Calculated properties

With transition-state theory with Eckart tunneling on ωB97M-V//ωB97X-D3(BJ), we obtain for the gas-phase protolysis Ru(CH3)Cp(CO)2 + N2H4 → Ru(NH2NH)Cp(CO)2 + CH4 (remark: this method missed its lab check on rates) a log10 P_rxn (per collision, T = 100 °C, high-pressure limit) of -30.3, a log10 P_rxn (per collision, T = 200 °C, high-pressure limit) of -25.3, a log10 P_rxn (per collision, T = 300 °C, high-pressure limit) of -21.9 and a log10 P_rxn (per collision, T = 400 °C, high-pressure limit) of -19.4.